DFT results

r2SCAN meta-GGA gives Rh₃AgZn₄ (P4/mmm) a volume of 14 Å³ per atom. r2SCAN+rVV10 predicts that C₁₈H₁₄Cl₂N₂Zn (P1̄) has a field gradient Vzz (Zn) of 1.12 ×10²¹ V/m², a field gradient's asymmetry (Zn) of 0.76, a quadrupole coupling size (Zn) of 3.30 MHz and a highest NQR line (Zn) of 0.908 MHz. r2SCAN meta-GGA predicts that SmCo₉Si₄ (I4/mcm) has a unscreened plasma energy of free electrons of 2.39 eV, a least unscreened plasma energy over polarisations of 2.28 eV, a lowest plasmon of 18.33 eV, a plasmonic quality −ε1/ε2 at 633 nm of 0.17, a sunlight absorbed by an opaque piece of 41 % and a daylight through a 10 nm film of 26 %. HSE06 hybrid DFT predicts that NiB2O4 (C2/c) has a calculated band gap of 5.3 eV. r2SCAN meta-GGA predicts that Ca3AlN3 (Cmce) has an electron effective mass of 1.20 electron masses. r2SCAN + spin-orbit coupling gives C₃H₇BaN₃O₃S₃ (P2₁/c) a valence spin splitting of 0.00 meV, a valence spin splitting coefficient α of 0.00 eV Å, a conduction spin splitting of 0.00 meV and a conduction spin splitting coefficient α of 0.00 eV Å. r2SCAN+rVV10 predicts that MgAs₂I₈ (P1̄) has a quadrupole coupling size (As) of 67.9 MHz and a highest NQR line (As) of 35.6 MHz. r2SCAN+rVV10 predicts that C₅H₈Cl₃MnNO (P2₁/c) has a quadrupole coupling size (Mn) of 15.8 MHz, a highest NQR line (Mn) of 4.56 MHz, a field gradient Vzz (O) of -13.5 ×10²¹ V/m², a field gradient's asymmetry (O) of 0.78, a quadrupole coupling size (O) of 8.35 MHz and a highest NQR line (O) of 2.29 MHz. r2SCAN+rVV10 predicts that La₄IrAsS₂ (P2/m) has a states at Fermi level with spin-orbit coupling of 0.70 per eV per atom. r2SCAN meta-GGA gives Ta₃Mo₇ (C2/m) a bulk modulus of 254 GPa. r2SCAN+rVV10 gives Sr2CoN (P4/mmm) a log moment slope with log volume of 1.48 and a hydrostatic bulk modulus of 52.8 GPa. r2SCAN meta-GGA predicts that Mg₅Pt₄Ge (P4/mmm) has an interband ε2 (3 eV) of 6.0 and an interband ε2 (5 eV) of 5.1.